Q: What does GW (G0W0 from PBEsol) give for zinc-blende GaAs in F-43m (at 4 GPa)?
A: The calculated VBM–CBM gap is 1.3 eV.
Experimentally, GaAs (zincblende, F-43m) at ambient pressure has a band gap of 1.4 eV.

Q: What does r²SCAN give for tetragonal K2GeBr6 in P4/mnc?
A: The calculated VBM–CBM gap is 1.3 eV.

Task: estimate the optB88-vdW result for an atomically thin sheet of bismuth chloride BiCl3.
Answer: calculated VBM–CBM gap 3.4 eV

Task: estimate the PBEsol result for tetragonal SnSi5Ge6 in P-4m2 (+1.12% [110]/[001] shear strain).
Answer: calculated VBM–CBM gap 0.2 eV